First-principles data

r²SCAN run on Al₃Ni₂ (space group P3̄m1, trigonal), Al-site Ga, most favorable crystallographically distinct site (remark: not checked against measurements) finished: heat of solution of gallium (references: bulk Ga and bulk Al) = 0.30 eV